Relaxed structures from a DFT study of Ga on Ge's site next to a vacancy of Ge in Ge (Fd-3m); at the measured lattice

They can include metastable forms, forms that only their symmetry keeps from distorting, and reference structures, such as a clean host or a free molecule. Many lattices were held, and may come from another functional. Learned potentials proposed many of the starting structures, and made any amorphous part.

A supercell with the defect (1 Ga and 214 Ge atoms, net moment 1 μB), relaxed in HSE06:
215
Lattice="-16.9712 0.0001 0 -0.0001 16.9732 0 0 0 -16.9735" pbc="T T T"
Ge -16.265 0.705 -16.269
Ge -10.606 0.708 -16.264
Ge -4.949 0.712 -16.267
Ge -13.436 3.538 -16.265
Ge -7.778 3.541 -16.26
Ge -16.269 6.368 -16.256
Ge -10.61 6.371 -16.258
Ge -4.939 6.373 -16.254
Ge -13.451 9.196 -16.252
Ge -16.266 12.021 -16.262
Ge -10.61 12.021 -16.27
Ge -4.949 12.019 -16.259
Ge -2.121 14.845 -16.258
Ge -13.436 14.85 -16.266
Ge -7.779 14.853 -16.266
Ge -2.117 3.558 -16.242
Ge -7.751 9.198 -16.235
Ge -2.118 9.193 -16.249
Ge -12.018 2.124 -14.851
Ge -0.706 2.119 -14.853
Ge -14.849 4.952 -14.852
Ge -9.199 10.605 -14.854
Ge -12.021 13.436 -14.853
Ge -6.363 13.437 -14.852
Ge -14.849 16.266 -14.853
Ge -9.191 16.267 -14.851
Ge -3.534 16.273 -14.858
Ge -6.363 2.124 -14.85
Ge -9.189 4.956 -14.846
Ge -3.533 4.982 -14.815
Ge -12.029 7.783 -14.846
Ge -6.31 7.78 -14.8
Ge -0.705 7.779 -14.832
Ge -14.869 10.612 -14.832
Ge -3.53 10.61 -14.833
Ge -0.703 13.426 -14.84
Ge -13.433 0.705 -13.436
Ge -7.779 0.711 -13.434
Ge -2.122 0.707 -13.435
Ge -16.26 3.529 -13.442
Ge -10.608 3.542 -13.432
Ge -4.945 3.54 -13.43
Ge -13.447 6.37 -13.433
Ge -7.768 6.374 -13.425
Ge -2.126 6.42 -13.366
Ge -16.305 9.213 -13.397
Ge -10.611 9.192 -13.432
Ge -13.439 12.022 -13.435
Ge -7.784 12.018 -13.448
Ge -2.109 11.999 -13.405
Ge -10.605 14.848 -13.436
Ge -16.266 14.85 -13.436
Ge -4.951 14.864 -13.449
Ge -4.856 9.19 -13.341
Ge -14.849 2.12 -12.025
Ge -9.186 2.133 -12.021
Ge -3.53 2.122 -12.018
Ge -0.697 4.947 -12.033
Ge -12.027 4.958 -12.024
Ge -6.338 4.97 -12.022
Ge -14.872 7.779 -12.024
Ge -9.19 7.786 -12.016
Ge -12.027 10.605 -12.02
Ge -6.367 10.602 -12.039
Ge -14.863 13.426 -12.026
Ge -9.189 13.431 -12.022
Ge -3.533 13.45 -12.046
Ge -12.021 16.262 -12.022
Ge -6.363 16.267 -12.023
Ge -0.709 16.264 -12.021
Ge -0.829 10.493 -11.902
Ge -3.321 7.921 -11.793
Ge -4.931 12.01 -10.666
Ge -16.267 0.707 -10.608
Ge -10.612 0.716 -10.611
Ge -4.95 0.707 -10.608
Ge -2.124 3.548 -10.606
Ge -13.461 3.558 -10.612
Ge -7.766 3.552 -10.605
Ge -16.339 6.422 -10.601
Ge -10.61 6.367 -10.608
Ge -4.897 6.405 -10.615
Ge -13.453 9.193 -10.611
Ge -7.767 9.19 -10.6
Ge -16.297 11.998 -10.621
Ge -10.609 12.016 -10.608
Ge -13.444 14.844 -10.609
Ge -7.776 14.846 -10.609
Ge -2.124 14.848 -10.606
Ge -0.943 7.927 -9.412
Ge -12.035 2.136 -9.195
Ge -6.367 2.12 -9.194
Ge -0.712 2.123 -9.199
Ge -9.2 4.948 -9.195
Ge -3.547 4.947 -9.182
Ge -14.887 4.983 -9.196
Ge -6.37 7.748 -9.193
Ge -12.027 7.786 -9.201
Ge -14.869 10.61 -9.2
Ge -9.188 10.605 -9.196
Ge -12.025 13.432 -9.197
Ge -6.344 13.419 -9.207
Ge -0.685 13.449 -9.197
Ge -14.844 16.273 -9.196
Ge -9.195 16.266 -9.194
Ge -3.534 16.266 -9.196
Ga -3.64 10.696 -9.088
Ge -16.36 9.191 -7.873
Ge -13.435 0.712 -7.781
Ge -7.781 0.704 -7.779
Ge -2.122 0.707 -7.779
Ge -16.271 3.541 -7.785
Ge -10.615 3.536 -7.782
Ge -4.956 3.526 -7.773
Ge -13.449 6.373 -7.789
Ge -7.789 6.351 -7.778
Ge -2.113 6.406 -7.833
Ge -4.944 9.134 -7.785
Ge -10.607 9.191 -7.783
Ge -13.443 12.019 -7.78
Ge -7.764 12.012 -7.784
Ge -2.064 12.011 -7.796
Ge -10.607 14.845 -7.78
Ge -4.945 14.842 -7.785
Ge -16.253 14.864 -7.78
Ge -14.851 2.125 -6.366
Ge -9.196 2.122 -6.366
Ge -3.536 2.12 -6.363
Ge -6.366 4.946 -6.362
Ge -12.028 4.955 -6.37
Ge -0.71 4.97 -6.39
Ge -3.537 7.748 -6.359
Ge -14.903 7.781 -6.42
Ge -9.192 7.779 -6.368
Ge -12.024 10.605 -6.371
Ge -6.351 10.586 -6.377
Ge -0.692 10.603 -6.362
Ge -14.85 13.437 -6.367
Ge -9.185 13.429 -6.371
Ge -3.523 13.421 -6.387
Ge -12.02 16.265 -6.367
Ge -6.362 16.259 -6.368
Ge -0.707 16.267 -6.367
Ge -16.267 0.711 -4.95
Ge -10.609 0.707 -4.95
Ge -13.44 3.542 -4.951
Ge -2.125 3.55 -4.963
Ge -16.276 6.373 -4.961
Ge -10.612 6.369 -4.953
Ge -13.467 9.197 -4.979
Ge -7.779 9.191 -4.95
Ge -2.13 9.19 -4.961
Ge -10.606 12.019 -4.953
Ge -4.944 12.013 -4.964
Ge -7.779 14.848 -4.951
Ge -2.12 14.846 -4.953
Ge -13.436 14.853 -4.951
Ge -4.951 0.703 -4.948
Ge -7.782 3.535 -4.947
Ge -4.951 6.35 -4.939
Ge -16.253 12.018 -4.944
Ge -12.022 2.123 -3.537
Ge -6.364 2.122 -3.534
Ge -0.709 2.133 -3.544
Ge -3.535 4.946 -3.529
Ge -14.856 4.958 -3.54
Ge -9.195 4.953 -3.535
Ge -12.036 7.778 -3.549
Ge -6.362 7.778 -3.537
Ge -0.713 7.785 -3.539
Ge -14.847 10.605 -3.531
Ge -9.193 10.604 -3.536
Ge -3.533 10.604 -3.54
Ge -12.02 13.435 -3.539
Ge -6.358 13.429 -3.545
Ge -0.707 13.432 -3.539
Ge -14.851 16.267 -3.538
Ge -9.192 16.265 -3.537
Ge -3.536 16.265 -3.534
Ge -13.437 0.708 -2.122
Ge -7.779 0.707 -2.12
Ge -2.119 0.716 -2.117
Ge -16.27 3.542 -2.121
Ge -10.608 3.539 -2.12
Ge -4.949 3.535 -2.113
Ge -13.443 6.371 -2.119
Ge -7.776 6.368 -2.117
Ge -2.123 6.366 -2.12
Ge -16.27 9.192 -2.118
Ge -10.612 9.197 -2.116
Ge -4.948 9.191 -2.121
Ge -13.433 12.021 -2.118
Ge -7.777 12.02 -2.122
Ge -2.123 12.017 -2.121
Ge -16.265 14.849 -2.122
Ge -4.949 14.844 -2.121
Ge -10.607 14.851 -2.122
Ge -14.851 2.124 -0.71
Ge -9.191 2.122 -0.706
Ge -3.535 2.135 -0.695
Ge -12.021 4.953 -0.708
Ge -6.361 4.954 -0.699
Ge -0.708 4.958 -0.703
Ge -14.856 7.783 -0.7
Ge -9.18 7.778 -0.692
Ge -3.528 7.786 -0.702
Ge -12.029 10.605 -0.7
Ge -6.359 10.605 -0.705
Ge -0.71 10.606 -0.701
Ge -14.85 13.436 -0.707
Ge -9.191 13.436 -0.71
Ge -3.532 13.432 -0.703
Ge -12.02 16.266 -0.708
Ge -6.363 16.265 -0.709
Ge -0.709 16.263 -0.708
